Computed values

Task: estimate the r2SCAN+rVV10 shifted to the HSE06 gap result for F₂O₂Sn₃ in Pnma.
Answer: long-wavelength refractive index 2.04, ε_inf 4.17, n(589 nm) 2.14, optical birefringence (λ → ∞) 0.070, birefringence at a wavelength of 589 nm 0.103 and Abbe value 13

Q: What does r2SCAN give for ordered In₀.₅Ga₀.₅Sn in P4/mmm?
A: The number of electrons in occupied 4p states per Ga atom is 1.7, the occupied Ga 4p band center relative to the Fermi level is -3.75 eV, the number of electrons in occupied 5s states per Sn atom is 1.6, the occupied Sn 5s band center relative to the Fermi level is -6.44 eV, the number of electrons in occupied 5p states per Sn atom is 2.2 and the occupied Sn 5p band center relative to the Fermi level is -3.33 eV.

Q: What does r2SCAN give for YNpO4(OH)2 in P-1?
A: The Bader volume averaged over Y sites is 12.8 Å³, the Bader volume averaged over Np sites is 13.4 Å³, the Bader volume averaged over O sites is 15.5 Å³ and the Bader volume averaged over H sites is 2.4 Å³.

Q: What does r2SCAN+U give for LiMo₃O₈Y in P3m1?
A: The splitting between the top valence band and the next same-spin band is 0.08 eV.

Q: What does r2SCAN give for TaNbCu2Al2 in Amm2?
A: The free-carrier plasma frequency is 2.28 eV, the RMS Fermi velocity is 2.49 ×10⁵ m/s, the ρλ is 27.7 ×10⁻¹⁶ Ω m², the lowest free-carrier plasma energy is 1.93 eV, the Drude plasma energy (maximum over directions) is 2.84 eV and the ρλ product along the best axis is 19.6 ×10⁻¹⁶ Ω m².

Task: estimate the r2SCAN result for Cr₃Na₄O₈V in R3̄m.
Answer: ⟨μ_spin(Cr)⟩ including induced moments 2.92 μB and ⟨μ_spin(V)⟩ including induced moments 1.91 μB

Task: estimate the r2SCAN+U result for BNiO₅Rh in P1̄ (remark: metallic, and in good metals electrons carry most of the heat).
Answer: Pugh ratio (K/G) 1.84, vl 7.29 km/s, transverse sound velocity 4.10 km/s, vm 4.56 km/s, Debye temperature TD 643 K and minimum lattice thermal conductivity 1.9 W/m-K

Q: What does r2SCAN give for AlCoCuTa in F4̄3m?
A: The imaginary dielectric function ε2 (interband only) at 0.5 eV is 38, the imaginary dielectric function ε2 (interband only) at 0.75 eV is 23, the imaginary dielectric function ε2 (interband only) at 1 eV is 36, the imaginary dielectric function ε2 (interband only) at 1.25 eV is 49, the imaginary dielectric function ε2 (interband only) at 1.5 eV is 36 and the imaginary dielectric function ε2 (interband only) at 2 eV is 28.